Calculated properties

Crystal  Case  Functional  Remark  0 K thermochemical threshold energy [eV]
the gas-phase ion-pair formation e⁻ + Ti(NCO)(OMe)3 → Ti(OMe)3⁺ + NCO⁻ + e⁻  -  B2GP-PLYP-D3(BJ)//ωB97X-D3(BJ)  not checked against measurements  7.45
the gas-phase ion-pair formation e⁻ + TaCl4(SMe) → TaCl3(SMe)⁺ + Cl⁻ + e⁻  -  r²SCAN-D4//ωB97X-D3(BJ)  not checked against measurements  7.00
gas-phase dissociative electron attachment e⁻ + ZrCl3(NHMe) → ZrCl3 + NHMe⁻  -  r²SCAN-D4//ωB97X-D3(BJ)  not checked against measurements  3.63
gas-phase ion-pair formation e⁻ + Bi(OtBu) → Bi⁻ + OtBu⁺ (rearranged) + e⁻  -  PBE0-D3(BJ)//ωB97X-D3(BJ)  not checked against measurements  7.03
dissociative electron attachment to gas-phase GeOCl yielding GeCl⁻ + O  -  PBE0-D3(BJ)//ωB97X-D3(BJ)  not checked against measurements  2.65
dissociative electron attachment to gas-phase ZrCl2I yielding ZrClI⁻ + Cl  -  r²SCAN-D4//ωB97X-D3(BJ)  not checked against measurements; a ground state's spin is unsure  3.84
the gas-phase ion-pair formation e⁻ + Si(OH)(OtBu)3 → Si(OH)(OtBu)2⁺ + OtBu⁻ + e⁻  -  r²SCAN-D4//ωB97X-D3(BJ)  not checked against measurements  9.19
ionizing electron–TeO(OH) collision producing TeO + OH⁺ + 2e in the gas phase  -  B2GP-PLYP-D3(BJ)//ωB97X-D3(BJ)  not checked against measurements  15.58
dissociative electron attachment to gas-phase TiCl3(OAc) yielding TiCl2(OAc)⁻ + Cl  -  PBE0-D3(BJ)//ωB97X-D3(BJ)  not checked against measurements  1.88
gas-phase reaction e + SbOCl3 → SbOCl2 + Cl⁺ + 2e  -  CCSD(T)//ωB97X-D3(BJ)  not checked against measurements  15.76
dissociative electron ionisation of an isolated CHF=CF molecule into CHFC⁺, atomic fluorine and 2 outgoing electrons  parent molecule: 1,2-difluorovinyl radical  CCSD(T)//ωB97X-D3(BJ)  not checked against measurements  15.35
the gas-phase dissociative ionization e⁻ + Mg(SH)2 → Mg(SH) + SH⁺ + 2 e⁻  -  CCSD(T)//ωB97X-D3(BJ)  not checked against measurements  13.93
gas-phase reaction e + GeFBr → GeF + Br⁺ + 2e  -  r²SCAN-D4//ωB97X-D3(BJ)  not checked against measurements  15.52
gas-phase dissociative ionization e⁻ + TaCl4(StBu) → TaCl4⁺ + StBu + 2 e⁻  -  B2GP-PLYP-D3(BJ)//ωB97X-D3(BJ)  not checked against measurements  9.99
gas-phase dissociative ionization e⁻ + SiCl3(NEt2) → SiCl3⁺ + NEt2 + 2 e⁻  -  ωB97M-V//ωB97X-D3(BJ)  not checked against measurements  11.97
gas-phase dissociative ionization e⁻ + Mo(NtBu)Br → MoBr⁺ + NtBu + 2 e⁻  -  r²SCAN-D4//ωB97X-D3(BJ)  not checked against measurements  12.76